Computed values

In$_{3}$Pd$_{2}$Sr$_{4}$ in C2/m was studied in DFT-r2SCAN, where its elastic constant (C46) equals -6.4 GPa.